rhombohedral ZnCdMgTeO₆ (#146) was studied in PBEsol+U, where its one-third of the trace of the high-frequency dielectric tensor equals 4.129, its mean long-wavelength refractive index equals 2.032 and its optical birefringence (extraordinary minus ordinary) equals -0.049.